According to PET-OMat-S (machine-learned potential), Pt$_5$RuGe$_2$Si (No. 6) (-2% biaxial strain in the (100) plane) has a ΔE vs. the undeformed cell of 6.835 meV atom⁻¹ and a ⟨σ$_∥$⟩ (tension positive) of -3.655 GPa.
At the SevenNet-l3i5 (machine-learned potential) level, NiAu (No. 12) (-1% biaxial strain in the (100) plane) shows a ΔE vs. the undeformed cell of 2.401 meV atom⁻¹ and a ⟨σ$_∥$⟩ (tension positive) of -2.677 GPa.